| compound | case | theory | remark | O 1s XPS binding energy shift (initial-state approximation) referenced to the mean of all O sites in the defect-free film [eV] | initial-state ΔBE(O 1s) vs. the same atom without the defect [eV] |
|---|---|---|---|---|---|
| amorphous InGaZnO4 | O atom (bonded to 3 In and 1 Ga; 2.70 Å from the defect) at interstitial H (charge -1; as a hydroxyl; nearest metals Ga at 2.3 Å, Ga at 2.4 Å, Ga at 2.7 Å, Zn at 2.7 Å and Zn at 2.7 Å) | r2SCAN | not checked against measurements; a learned potential made the glass; the structure isn't a minimum in HSE06; it may ionize in a larger cell; metals trap two of the electrons, and in HSE06 such forms are almost never as stable as charge +1; includes a lasting rearrangement of the glass; without the cell's charged background, about 0.2 eV higher per unit of positive charge; with the core hole its sign may differ | 0.53 | 0.16 |